Calculated properties

Formula; Case; Method; Remark; Axial ¹⁹⁵Pt hyperfine coupling b (A∥ = a + 2b) [MHz]
4H-SiC; Pt_Si, 4H polytype, charge +1, spin 1/2, on the hexagonal site of Si, about Cs symmetry, nucleus: Pt with 4 C at 2.01 to 2.07 Å, part of the defect and with the most spin; DD-PBE0 on HSE06 geometries; "transition-metal guests' couplings missed their lab check; the orbital term is left out, and may be large"; 328